| crystal | space group | theory | result |
|---|---|---|---|
| trirutile magnesium tantalate | - | r2SCAN meta-GGA | shear modulus 102 GPa; elastic modulus (E) 260 GPa |
| Tl4BaSe7 | P4212 | HSE06 hybrid DFT | calculated direct gap Eg^dir 1.28 eV; calculated Eg (with SOC) 1.17 eV |
| SrPt2Si (strontium platinum silicide) | R-3m, no. 166 | r2SCAN meta-GGA | atomic volume 21.2 Å³ per atom |
| orthorhombic germanium telluride | - | HSE06 hybrid DFT | HSE06 hole complexity factor 3.6; HSE06 hole effective mass along the lightest direction 0.05 m0; largest eigenvalue of the HSE06 hole effective mass tensor 0.19 m0; minimum vertical separation between the two highest valence bands near the VBM (HSE06) 0.05 eV; assured Nv*K* for holes (HSE06) 3.6; assured HSE06 hole DOS effective mass 0.21 m0 |